First-principles data

FeNiB, (010) film, about 8 Å thick ({100} on the underlying tetragonal axes), with Pd for the outermost Fe by DFT-PBEsol → density of electronic states g(E) within roughly 0.2 eV on either side of the Fermi level 0.693 states/eV per atom, spin polarisation in the vicinity of the Fermi level -28.27 %, maximum site-projected spin moment 1.685 μ_B
hcp Ag (space group P6<sub>3</sub>/mmc), (0001) surface plane, film thickness 7.2 Å by DFT-PBE (remark: doubtful) → density of electronic states g(E) within roughly 0.2 eV on either side of the Fermi level 0.308 states/eV per atom
Pd<sub>2</sub>SeTe (space group P-6m2), (11-20) surface plane, film thickness 4.1 Å by DFT-PBE → density of electronic states g(E) within roughly 0.2 eV on either side of the Fermi level 1.185 states/eV per atom
GePdPtSi (space group P2<sub>1</sub>/m), (001) surface plane, film thickness 6.1 Å by DFT-r2SCAN (remark: doubtful) → density of electronic states g(E) within roughly 0.2 eV on either side of the Fermi level 0.419 states/eV per atom